optB88-vdW//r²SCAN+rVV10 predicts that the reaction Ru(chd)(CO)3 → Ru(chd)(CO)2* + CO* (Ru(chd)(CO)3 = tricarbonyl(1,3-cyclohexadiene)ruthenium) at a full inhibitor layer of trimethoxy(propyl)silane (bound by Si(nPr)(OMe)3 → SiC6H15O3* + ½ H2; 1.9 per nm²) on pristine Ru(0001) (1.57 nm² surface unit cell) (remark: not checked against measurements; the inhibitors move aside, over an unknown barrier; the top may be a constrained point on the way into the layer) has an ETS − E(separated reactants) of 0.57 eV and an ETS(inhibited) − ETS(uninhibited), each at its best site of 3.79 eV.

HSE06 on r²SCAN geometries gives a Zn atom (bonded to 4 O at 1.92 to 2.22 Å) in amorphous InGaZnO4 of low density (5.53 g/cm³) (defect-free, quenched sample 2) (remark: such values missed their lab check; a learned potential made the glass) a ⁶⁷Zn quadrupolar coupling constant C_Q of -27.5 MHz.

rev-vdW-DF2//r²SCAN+rVV10 gives the reaction O-[C3H9Si]* + CoCp2 → O-Co(C5H5)* + [C3H9Si]C5H5 (CoCp2 = bis(cyclopentadienyl)cobalt) at a full inhibitor layer of (dimethylamino)trimethylsilane (bound by SiMe3(NMe2) + H* → SiC3H9* + C2H7N; 2.8 per nm²) on amorphous SiO2 with 4.1 OH per nm² (1.45 nm² cell) (remark: not checked against measurements; from a constrained structure, not a true saddle; one patch of a glass that a learned potential made; the slab has a lower form) an ETS − E(separated reactants) of 3.10 eV and an Ea from the adsorbed state of 3.54 eV.

one-shot HSE06 on r²SCAN+rVV10 orbitals and geometries predicts that a free-standing (100) film of 5 cation layers cut from monoclinic (P21/c) HfO2 (bare) (remark: not checked against measurements) has an E_surf (mean of both faces) of 2.04 J m⁻² and a relative energy ΔE referenced to monoclinic P21/c bulk of 693.6 meV per cation.

rev-vdW-DF2 on r²SCAN+rVV10 geometries predicts that single Pd atom on freestanding monolayer h-BN with one B vacancy (remark: not checked against measurements; leaving the opening costs more) has a through-plane migration barrier across the sheet from the landing site of 1.55 eV.

scalar-relativistic Hartree-Fock predicts that the Ti–W pair (neutral atoms, isolated) (lowest state found, E(AB) − E(A) − E(B)) (remark: not checked against measurements; lacks spin-orbit coupling, which matters here) has a two-body interaction energy at 1 Å separation of 134.8 eV, a two-body interaction energy at 1.1 Å separation of 83.71 eV, a two-body interaction energy at 1.2 Å separation of 52.71 eV, a two-body interaction energy at 1.3 Å separation of 33.59 eV, a two-body interaction energy at 1.4 Å separation of 21.37 eV and a two-body interaction energy at 1.5 Å separation of 14.16 eV.

CCSD(T) with measured sublimation enthalpies predicts that the reaction Ir(acac)(CO)2(g) + 9/2 CH3OH(g) → Ir(s) + 4 CH3CHO(g) + 7/2 HCHO(g) + H2O(g) (acac: acetylacetonate) has a ΔrH(298 K) of 3.11 eV.

RPBE at r²SCAN's lattice gives the Si-vacancy pair (Si_Hf–V_Zr) in ordered Hf₀.₅Zr₀.₅O₂ (Pc, #7) (polar orthorhombic phase, Hf and Zr in alternate (001) planes, charge -4, C1 symmetry, local vibrational mode: the 2nd highest of 4, mainly a stretch of O-Si) (remark: its lab check passed, but had no case like this) an ω_harm of 883 cm^-1.

transition-state theory on HSE06-D3(BJ)//r²SCAN+rVV10 gives the reaction Ru(tmm)(CO)3 → C7H5O3Ru* + H* (by C-H scission; Ru(tmm)(CO)3 = tricarbonyl(trimethylenemethane)ruthenium) on amorphous WO₃, OH coverage 4.1 nm⁻² (native WOx model) (1.46 nm² surface unit cell, gas-phase pressure of 10 Pa) (remark: r2SCAN+rVV10 missed its lab check on sticking probabilities; one patch of a glass that a learned potential made; with estimated vibrations) a lg(k/s⁻¹) for the reaction starting from the adsorbed state, 250 °C of -4.2.

r²SCAN+rVV10 gives C-doped monoclinic Hf₀.₅Zr₀.₅O₂ (P21/c) with 3.12% of cation sites substituted (cell and ions relaxed to zero stress, single Zr₁₆Hf₁₅CO₆₄ SQS cell) (remark: not checked against measurements) a relative energy with respect to the ferroelectric Pca2_1 phase of -40.3 meV per formula unit.

ωB97M-V/SMD//B3LYP-D4 with no outer waters predicts that aqueous [InCl5(H2O)]²⁻ (octahedral, singlet) has a minimum In–Cl Wiberg bond order of 0.52, a greatest Wiberg index W(In–Cl) of 0.57 and an In–O(water) Wiberg bond order of 0.18.

rev-vdW-DF2//r²SCAN+rVV10 gives the reaction SiH3* + H* → SiH2* + H2(g) (elimination from an adsorbed fragment; the group's H leaves with the other site's H) at two bonded surface atoms (Ge-SiH3 and Ge-H) on H-covered Ge(110) surface, apart from the reacting sites (surface cell area 1.36 nm²) (remark: not checked against measurements) an activation energy Ea of 1.86 eV.

r²SCAN-D4//ωB97X-D3(BJ) predicts that the gas-phase dissociation GeEtCl3 → GeEtCl2 + Cl (remark: not checked against measurements) has a BDE at 0 K of 3.93 eV.

r²SCAN+rVV10 gives tetragonal P42/nmc HfO₂ with Y substituting 6.25% of the cation sites and charge-compensating vacancies on 1.56% of the O sites (polar-phase (111) in-plane lattice, ε∥ = -3%, this phase in its lowest-energy epitaxial orientation, single quasirandom Hf₃₀Y₂O₆₃ supercell) (remark: the tetragonal cell is distorted, and is tetragonal only on average) a volume per cation of 34.03 Å³ and a mean in-plane stress (tensile positive) of 0.1 GPa.

ωB97M-V/SMD//B3LYP-D4 gives the third intermediate in the aqueous cleavage of the Si-N bond of SiF3-NHSiH3 (a cluster model of silicon nitride) by two HF (3 further explicit waters, etchant at 1 mol/L, its parts already together, associative path; at this point: adduct) a Wiberg bond index (WBI) for the Si-N bond to the departing group of 0.43, a q_IAO(central Si) of 1.99 e and an IAO charge on the leaving N of -0.94 e.

LAK ΔSCF on r²SCAN geometries gives an In atom (with a share of the trapped electrons; neighbours O at 2.14, 2.19 and 2.20 Å; nearest metal Zn at 2.86 Å; 1.7 Å from the defect) at an O vacancy (charge 0; the missing O was bonded to 1 In and 3 Zn; nearest metals In at 1.7 Å, Zn at 1.8 Å, Zn at 1.9 Å, Zn at 2.3 Å and Zn at 3.4 Å) in amorphous In-Zn oxide (In:Zn = 1:3) (remark: not checked against measurements; a learned potential made the glass) an EB(In 3d) − ⟨EB(In 3d, defect-free film)⟩ of -0.38 eV.